Task: estimate the DFT (PBEsol) result for tetragonal CaPb in P4/mmm (remark: doubtful: the cell and its end members may not have kept one structure).
Answer: alloy formation energy referenced to the Fm-3m phases of calcium and lead -570.9 meV atom⁻¹